## TiSbSe4 in C2/m
r2SCAN+rVV10 results
energy cost of exfoliation per unit area (ΔE<sub>exf</sub>): 18.5 meV Å⁻²
energy of exfoliation: 75 meV atom⁻¹
Fermi-level DOS of the isolated layer: 0.45 per eV per atom
work function W of the 2D sheet: 5.70 eV
vertical distance between the top and bottom atoms of a layer: 3.12 angstrom

## monoclinic C<sub>4</sub>H<sub>6</sub>O<sub>4</sub>Zn in P2<sub>1</sub>/c, monoclinic
r2SCAN+rVV10 results
energy cost of exfoliation per unit area (ΔE<sub>exf</sub>): 10.9 meV Å⁻²
energy of exfoliation: 15 meV atom⁻¹
vacuum potential jump across the isolated layer: 0.05 eV
vertical distance between the top and bottom atoms of a layer: 6.36 angstrom

## triclinic C<sub>9</sub>H<sub>4</sub>ClErN<sub>2</sub>O<sub>8</sub> in P-1, triclinic
r2SCAN+rVV10 results
remark: 4f levels left out
energy cost of exfoliation per unit area (ΔE<sub>exf</sub>): 31.7 meV Å⁻²
energy of exfoliation: 35 meV atom⁻¹
monolayer E<sub>vac</sub> − E<sub>VBM</sub>: 5.15 eV
electron affinity of an isolated layer: 1.51 eV
vertical distance between the top and bottom atoms of a layer: 17.55 angstrom

## Sr2NiP in R3m
r2SCAN+rVV10 results
energy cost of exfoliation per unit area (ΔE<sub>exf</sub>): 64.1 meV Å⁻²
energy of exfoliation: 225 meV atom⁻¹
Fermi-level DOS of the isolated layer: 0.65 per eV per atom
work function W of the 2D sheet: 3.26 eV
net magnetisation M of the isolated layer: 1.14 μB per formula unit

## trigonal Cl<sub>6</sub>NiPt in P-31c, trigonal
r2SCAN+U+rVV10 results
energy cost of exfoliation per unit area (ΔE<sub>exf</sub>): 14.1 meV Å⁻²
energy of exfoliation: 55 meV atom⁻¹
monolayer E<sub>vac</sub> − E<sub>VBM</sub>: 7.76 eV

## trigonal C<sub>2</sub>La<sub>3</sub> in P-3m1, trigonal
r2SCAN+rVV10 results
energy cost of exfoliation per unit area (ΔE<sub>exf</sub>): 59.4 meV Å⁻²
energy of exfoliation: 149 meV atom⁻¹
Fermi-level DOS of the isolated layer: 0.41 per eV per atom
work function W of the 2D sheet: 3.19 eV
net magnetisation M of the isolated layer: 0.58 μB per formula unit

## monoclinic Cu<sub>2</sub>Te (copper(I) telluride) in C2/m, monoclinic
r2SCAN+rVV10 results
energy cost of exfoliation per unit area (ΔE<sub>exf</sub>): 24.3 meV Å⁻²
energy of exfoliation: 61 meV atom⁻¹
Fermi-level DOS of the isolated layer: 0.22 per eV per atom
work function W of the 2D sheet: 4.36 eV
vertical distance between the top and bottom atoms of a layer: 4.33 angstrom

## C14H12F2MnO6 in P21/c
r2SCAN+rVV10 results
energy cost of exfoliation per unit area (ΔE<sub>exf</sub>): 13.7 meV Å⁻²
energy of exfoliation: 9 meV atom⁻¹
E<sub>exf</sub> (unrelaxed layer): 16.7 meV Å⁻²
monolayer E<sub>vac</sub> − E<sub>VBM</sub>: 5.18 eV

## monoclinic AsGe<sub>3</sub>P<sub>2</sub> in C2/m, monoclinic
r2SCAN+rVV10 results
energy cost of exfoliation per unit area (ΔE<sub>exf</sub>): 18.5 meV Å⁻²
energy of exfoliation: 61 meV atom⁻¹
monolayer E<sub>vac</sub> − E<sub>VBM</sub>: 5.83 eV
electron affinity of an isolated layer: 3.86 eV

## orthorhombic CLa<sub>2</sub> in Cmce, orthorhombic
r2SCAN+rVV10 results
energy cost of exfoliation per unit area (ΔE<sub>exf</sub>): 69.4 meV Å⁻²
energy of exfoliation: 278 meV atom⁻¹
Fermi-level DOS of the isolated layer: 0.59 per eV per atom
work function W of the 2D sheet: 3.29 eV
net magnetisation M of the isolated layer: 0.65 μB per formula unit

## monoclinic Cu<sub>2</sub>HfS<sub>3</sub> in P2<sub>1</sub>/m, monoclinic
r2SCAN+rVV10 results
energy cost of exfoliation per unit area (ΔE<sub>exf</sub>): 19.2 meV Å⁻²
energy of exfoliation: 63 meV atom⁻¹
monolayer E<sub>vac</sub> − E<sub>VBM</sub>: 5.36 eV

## monoclinic F<sub>6</sub>In<sub>2</sub>Zr in C2/m, monoclinic
r2SCAN+rVV10 results
energy cost of exfoliation per unit area (ΔE<sub>exf</sub>): 14.0 meV Å⁻²
energy of exfoliation: 40 meV atom⁻¹
monolayer E<sub>vac</sub> − E<sub>VBM</sub>: 6.13 eV
electron affinity of an isolated layer: 2.20 eV

## trigonal CdCl<sub>2</sub> (cadmium chloride) in P-3m1, trigonal
r2SCAN+rVV10 results
energy cost of exfoliation per unit area (ΔE<sub>exf</sub>): 11.9 meV Å⁻²
energy of exfoliation: 50 meV atom⁻¹
exfoliation energy relative to a lower-energy bulk stacking: 12.2 meV Å⁻²
monolayer E<sub>vac</sub> − E<sub>VBM</sub>: 8.35 eV
electron affinity of an isolated layer: 3.66 eV

## Ca2CoSi in Fmm2
r2SCAN+rVV10 results
energy cost of exfoliation per unit area (ΔE<sub>exf</sub>): 53.5 meV Å⁻²
energy of exfoliation: 181 meV atom⁻¹
exfoliation energy relative to a lower-energy bulk stacking: 54.3 meV Å⁻²
Fermi-level DOS of the isolated layer: 0.88 per eV per atom
work function W of the 2D sheet: 3.05 eV

## PdPt2Se6 in P-31m
r2SCAN+rVV10 results
energy cost of exfoliation per unit area (ΔE<sub>exf</sub>): 24.5 meV Å⁻²
energy of exfoliation: 99 meV atom⁻¹
monolayer E<sub>vac</sub> − E<sub>VBM</sub>: 5.86 eV

## monoclinic Cl<sub>4</sub>GaISn in C2/m, monoclinic
r2SCAN+rVV10 results
energy cost of exfoliation per unit area (ΔE<sub>exf</sub>): 9.7 meV Å⁻²
energy of exfoliation: 58 meV atom⁻¹
monolayer E<sub>vac</sub> − E<sub>VBM</sub>: 6.80 eV